Simulation summary

We ran DFT-r2SCAN on interstitial Au in diamond-cubic Ge in Fd-3m and found that its net atomic charge of Au from Bader analysis, defect charge state +1 is -0.44 e.
We ran DFT-r2SCAN on Au on Al's site in zinc-blende AlAs in F-43m and found that its net atomic charge of Au from Bader analysis, defect charge state -1 is -0.26 e and its net atomic charge of Au from Bader analysis, defect charge state -2 is -0.32 e.
When the gold interstitial in ferroelectric orthorhombic zirconium(IV) oxide is calculated with DFT-r2SCAN (remark: this charge state isn't settled), the net atomic charge of Au from Bader analysis, defect charge state -3 is -0.66 e.
We ran r2SCAN+rVV10 on a gold-on-cadmium substitution in cadmium(II) telluride and found that its net atomic charge of Au from Bader analysis, defect charge state -1 is -0.24 e.